We ran HSE06 on r2SCAN geometries on an O atom (bonded to 1 Ga and 2 Zn; 3.65 Å from the defect) at interstitial H (charge -1; as a hydroxyl; nearest metals Ga at 2.4 Å, Zn at 2.5 Å, Zn at 2.5 Å, In at 2.6 Å and In at 3.1 Å) in reduced-density amorphous InGaZnO<sub>4</sub> (ρ = 5.24 g cm⁻³) (remark: such values missed their lab check; a learned potential made the glass; metals trap two of the electrons, and in HSE06 such forms are almost never as stable as charge +1; includes a lasting rearrangement of the glass) and found that its nuclear quadrupole coupling constant C_Q of ¹⁷O is 5.25 MHz.